Calculations on H_i in amorphous InGaZnO$_4$ with a low mass density of 4.75 g/cm³ (sample #6, 168 atoms) with HISS (remark: a learned potential made the glass; the activation energy is too high, to judge by measurements) yield a percolation threshold energy for long-range hopping above the most stable site, charge state +1 of 1.64 eV.